1. AgCrO4 in P21/c, #14: r2SCAN+rVV10 nearest neighbours (Cr–O) 1.61 Å, nearest neighbours (Ag–O) 2.07 Å
2. ZrPtIn5 in P4/mmm, #123: r²SCAN resistivity times mean free path along worst axis 25.5 ×10⁻¹⁶ Ω m²
3. In2GaAlTe4 in C2, #5: r2SCAN with spin–orbit coupling r2SCAN gap with the coupling 0.47 eV
4. K2Na3GaBr6 in C2/m, #12: r2SCAN+rVV10 mean Bader basin volume (K) 20.9 Å³, mean Bader basin volume (Na) 9.8 Å³, mean Bader basin volume (Ga) 25.1 Å³, mean Bader basin volume (Br) 42.6 Å³
5. SrAlRuO6 in P312: r²SCAN elastic constant (C11) 215 GPa, elastic constant (C12) 113 GPa, elastic constant (C13) 55.7 GPa, elastic constant (C33) 110 GPa, elastic constant (C44) 37.4 GPa, elastic constant (C15) -21.8 GPa
6. ZnCoSnF6 in P312, #149: r2SCAN+U electrons per atom (filled shells, Zn 3d) 10, band centre from the valence band top (filled shells, Zn 3d) -4.61 eV, electrons per atom (filled shells, Co 3d) 7.1, band centre from the valence band top (filled shells, Co 3d) -2.62 eV, electrons per atom (filled shells, Sn 5s) 1.9, band centre from the valence band top (filled shells, Sn 5s) -3.31 eV
7. GdScCl6 in C2: r2SCAN+rVV10 net magnetic moment 0.88 μB per atom
8. FrLuO2 in P63/mmc, #194: r²SCAN nearest neighbours (Lu–O) 2.30 Å, nearest neighbours (Fr–O) 3.12 Å